Computed values

Tl2VCS [P-6m2], antiferromagnetic order between adjacent (0001) planes / LDA / energy relative to the ferromagnetically initialized configuration: -1.43 meV per V atom
BaZnVO4 [I4mm], at 5 GPa / LDA / cell parameter a: 3.732 Å / c: 12.88 Å / ρ: 5.883 g/cm³ / mean nearest-neighbour distance: 1.992 Å / shortest Zn–neighbor distance in the first coordination shell: 2.238 Å / longest Zn–neighbour distance in the first coordination sphere: 2.238 Å
wolframite NiWO4, spin-paired calculation / PBE / ΔE relative to the ferromagnetic (FM) start: 608.1 meV per Ni atom
ordered Si0.5Ge0.5 [P3m1], ε_biax = -3% in the (11-20) plane / PBEsol / out-of-plane strain normal to (11-20): 2.025 %